Calculated properties

When vanadium at the Ti position in tetragonal CuTiZr (P4/nmm) (1 in 8) is calculated with r2SCAN, the cell length a is 3.068 Å, the c is 10.83 Å, the average distance from the impurity site to the 8 nearest atoms is 2.618 Å and the ΔV/V (per-atom volumes) is -0.879 %.
When tetragonal CdYb$_{2}$S$_{4}$ (I4$_{1}$/amd) is calculated with r2SCAN, the cell length a is 7.864 Å and the c is 11.12 Å.